Simulation summary

GGA-PBE gives Na$_{2}$SeO(110) (P4/mmm) (8.2 Å thick) a nearest-neighbor distance averaged over all atoms of 2.471 Å, an extent of the slab's atomic coordinates along the surface normal of 6.439 Å and a smallest interatomic separation of 2.404 Å.

r2SCAN+D3(BJ) gives an atomically thin sheet of ordered InTe0.25Se0.25S0.5 (Cm, No. 8) (1L) (remark: doubtful) an ionization potential (IP) of 5.88 eV.

LDA gives AlSb(110) (F-43m) (4.4 Å thick) a calculated minimum vertical band gap of 1.504 eV. In the lab, bulk AlSb (F-43m) shows a smallest direct gap of 2.21 eV (298 K).

GGA-PBE gives AlIn$_{2}$Cu$_{3}$O$_{6}$ (C2/m) a K$_{0}$ of 137 GPa.